DFT results

Within HSE06, on the structure from r2SCAN+U, of the electrons alone, at long wavelengths, SrMn(CO3)2 (R32, rhombohedral) is found to have a birefringence Δn of 0.178 and a refractive index (RI) of 1.650. Within r2SCAN, Bi2WO6 (Pca21) is found to have a density ρ of 9.28 g cm⁻³, a signed distance to the hull of all other phases (positive above) of -44 meV/atom and a cohesive energy Ec of 5.11 eV atom⁻¹. When Bi2WO6 (Pca21) is measured, the density is 9.5 g/cm³.